DFT results

## La2MgSn (space group Fm-3m)
r2SCAN meta-GGA results
DOS(EF) (with SOC): 0.63 per eV per atom

## Mg₂Pt₅In (space group No. 55)
r2SCAN meta-GGA results
DOS(EF) (with SOC): 0.36 per eV per atom

## Cu₆AmO₈Cl (space group No. 225)
r2SCAN meta-GGA results
DOS(EF) (with SOC): 0.05 per eV per atom

## Th₂CP (space group No. 166)
r2SCAN meta-GGA results
DOS(EF) (with SOC): 0.41 per eV per atom

## TaNi₂Ir (space group No. 63)
r2SCAN meta-GGA results
DOS(EF) (with SOC): 0.29 per eV per atom
E_coh with spin-orbit coupling: 6.26 eV atom⁻¹

## VMo2Ir3 (space group Pmmm)
r2SCAN meta-GGA results
DOS(EF) (with SOC): 0.71 per eV per atom

## Sr₃Au₄Zn₇ (space group No. 12)
r2SCAN meta-GGA results
DOS(EF) (with SOC): 0.39 per eV per atom

## Hf₂V₃Co (space group No. 166)
r2SCAN meta-GGA results
DOS(EF) (with SOC): 0.52 per eV per atom
E_coh with spin-orbit coupling: 5.25 eV atom⁻¹